DFT results

intermetallic FeCo₃Pt₃ (R3m), same cell size and shape as FeCo₃Ni₃ | PBEsol+DMFT | largest lasting moment of a d shell in the paramagnet 0.754 μB | largest instantaneous moment of a d shell 1.955 μB | mass enhancement of the quasiparticles 1.715
Ti2WAl2 (C2/m) | PBEsol+DMFT | largest lasting moment of a d shell in the paramagnet 0.143 μB | largest instantaneous moment of a d shell 1.633 μB | mass enhancement of the quasiparticles 1.142
iron germanide Fe₅Ge (P-3m1), same cell size and shape as Fe₅Sn | PBEsol+DMFT | largest lasting moment of a d shell in the paramagnet 2.390 μB | largest instantaneous moment of a d shell 2.656 μB
Ti2MnPd2CoAl2 (P-4m2) | PBEsol+DMFT | largest lasting moment of a d shell in the paramagnet 0.424 μB | largest instantaneous moment of a d shell 1.874 μB | mass enhancement of the quasiparticles 1.411
intermetallic Cr₃NiAl₄ (P4/mmm) | PBEsol+DMFT | largest lasting moment of a d shell in the paramagnet 2.860 μB | largest instantaneous moment of a d shell 3.252 μB
intermetallic V₃Ir₂ (P4/mmm) | PBEsol+DMFT | largest lasting moment of a d shell in the paramagnet 0.381 μB | largest instantaneous moment of a d shell 1.883 μB | mass enhancement of the quasiparticles 1.282
KMnVF6 (P312), -2% biaxial strain in the (0001) plane | PBEsol+DMFT | largest lasting moment of a d shell in the paramagnet 4.914 μB | largest instantaneous moment of a d shell 4.923 μB
intermetallic CoNi₄Al₅ (P3m1) | PBEsol+DMFT | largest lasting moment of a d shell in the paramagnet 0.544 μB | largest instantaneous moment of a d shell 1.508 μB | mass enhancement of the quasiparticles 1.587
intermetallic Mn₂Fe₅Pd (Imm2) | PBEsol+DMFT (remark: not the ground state) | largest lasting moment of a d shell in the paramagnet 1.453 μB | largest instantaneous moment of a d shell 2.243 μB | mass enhancement of the quasiparticles 2.018
Ti5Co3 (P4/mmm), at 9 GPa | PBEsol+DMFT | largest lasting moment of a d shell in the paramagnet 0.302 μB | largest instantaneous moment of a d shell 1.649 μB | mass enhancement of the quasiparticles 1.398
intermetallic MgTiHgGa (Pmmm) | PBEsol+DMFT | largest lasting moment of a d shell in the paramagnet 0.343 μB | largest instantaneous moment of a d shell 1.759 μB | mass enhancement of the quasiparticles 1.324
calcium cobalt antimonide CaCoSb₂ (P4/nmm), under an applied pressure of 2 GPa | PBEsol+DMFT | largest lasting moment of a d shell in the paramagnet 0.385 μB | largest instantaneous moment of a d shell 1.390 μB | mass enhancement of the quasiparticles 1.549